| Compound | System | Theory | Remark | Energy relative to the polar Pca21 film [meV per formula unit] |
|---|---|---|---|---|
| vacancy-compensated Mg-doped HfO2 (monoclinic, P21/c) with 3.12% Mg on cation sites and 1.56% vacancies on O sites | clamped to the polar phase's (001) plane at 0% biaxial strain, in its own lowest orientation, one quasi-random Hf31MgO63 cell | DFT (LDA) | not checked against measurements | -43.6 |